tetragonal Ir5Cr4V [P4/mmm] by DFT (LDA) -> density of electronic states g(E) within roughly 0.4 eV on either side of the Fermi level 1.059 states/eV per atom